compound  symmetry  functional  gap slope with pressure [meV/GPa]  calculated gap slope with log volume [eV]  calculated least direct gap slope with log volume [eV]  log moment slope with log volume  hydrostatic bulk modulus [GPa]
MnV(PO4)2  P1  r²SCAN+U  -6.7  0.90  0.85  0.18  135